DFT results

C10H10Br4N2Zn (P21/c) (in the unit cell of C10H10Cl4N2Zn) was studied in HSE06+D3(BJ) (remark: doubtful), where its reciprocal of the direction-averaged inverse hole effective mass equals 3.669 m_e. Within DFT (r2SCAN), Zr3Pt2NiGe3 (P3m1) (+1% biaxial strain parallel to (11-20), zero out-of-plane strain) is found to have a reciprocal of the direction-averaged inverse hole effective mass of 0.469 m_e, a strain energy per atom of 4.043 meV/atom and a mean in-plane stress (negative in compression) of 3.381 GPa. Within r2SCAN+D3(BJ), C10H7P3 (P-1) (remark: doubtful) is found to have a reciprocal of the direction-averaged inverse hole effective mass of 2.269 m_e. Within DFT (r2SCAN), CaTiPb2O6 (P4mm) (-0.75% biaxial strain in the (001) plane) is found to have a reciprocal of the direction-averaged inverse hole effective mass of 0.726 m_e, a strain energy per atom of 0.431 meV/atom and a mean in-plane stress (negative in compression) of -0.799 GPa.